Calculated properties

WIr2Ga [P4/mmm], (110) surface, d_slab = 10.0 Å by HSE06 => vacuum work function 4.73 eV
Ta2NbWC2 [P3m1], (11-20) surface, d_slab = 6.2 Å by r²SCAN+SOC => vacuum work function 3.65 eV
Nb3Te2 [I4/mmm] by r²SCAN+rVV10 => calculated band gap 0.00 eV
CaZnIn5 [P4/mmm], Y substituting for Ca, 1 in 4 by r2SCAN => substitutional energy -0.33 eV
ZnAs2 [P43212], Hg replacing Zn, 1 out of 16 by r2SCAN => calculated largest gap near EF 1.146 eV, calculated energy of the lowest unoccupied state relative to the highest occupied state 1.146 eV [experimental value: undoped ZnAs2 (P21/c): band gap 0.92 eV]
Ti2AlN [P63/mmc], (10-10) surface, d_slab = 10.3 Å by HSE06 => N(E) within ~0.2 eV of EF 0.550 states/eV per atom
Ba2MnPt3Sn4 [P-4m2], neutral vacancy on the Sn sublattice (site 1 of 3), supercell size: 30 atoms, reference: pure elements by LDA (remark: doubtful: it includes the strain energy of another functional's geometry) => energy of formation 2.70 eV
HfIn2 [I41/amd], (001) surface, d_slab = 13.4 Å by r²SCAN+SOC => vacuum work function 3.92 eV
Sr2Zn4GaSn3 [P-4m2], Bi replacing Sn (4-fold site), 1 out of 12 by r²SCAN+D3(BJ)-ATM => N(E) within ~0.4 eV of EF 0.231 states/eV per atom
MgHfBi, (100) film, t_film ≈ 11 Å, surface ∥ parent {110}_tet, Al replacing the outermost Mg by optPBE-vdW => vacuum work function 4.28 eV
Zr3Ir2NiZnAl2 [Amm2], (010) surface, d_slab = 12.2 Å by HSE06 (remark: doubtful: it includes the strain energy of another functional's geometry) => surface energy 2.38 J/m2
AgAl [R-3m], Sn substituting for Al (next to 3 Ag and 9 Al), 1 in 16 by r²SCAN+SOC (remark: doubtful: it includes the strain energy of another functional's geometry) => substitutional energy 0.90 eV